Crystal & Space group & Method & ΔE_f [eV/atom] \\
\hline
V4SiTe8 & F-43m, #216 & SevenNet-l3i5 (machine-learned potential) & -0.30 \\
Al5As4Sb & Imm2 & PET-OMAD-S (machine-learned potential) & -0.36 \\
RuCuGa2 & Fm-3m, #225 & RPA@r²SCAN & -0.15 \\
SrBe2PAs & I4mm, #107 & r2SCAN & -0.78 \\
gallium tantalate & I41md, #109 & PBEsol & -2.46 \\
ordered Ba0.75Ca0.25 & Cmmm, #65 & MS1 & 0.03 \\
Rh3P3I5Br & P31m & LDA & -0.66 \\
scandium monoselenide & F-43m, #216 & MS-PBEl & -1.28 \\